{"formula": "Mn4FeCo3", "sg": "Immm", "case": "(112) surface", "xc": "r2SCAN", "work function [eV]": 4.27}
{"formula": "Ca3SbO", "sg": "Pm-3m", "case": "(210) surface", "xc": "r2SCAN", "work function [eV]": 3.00}